Calculated properties

vdW-DF-cx predicts that W4Mo3 (space group Fmmm) ((001) biaxial strain, ε = +0.5%) has a calculated bandgap of 0.00 eV.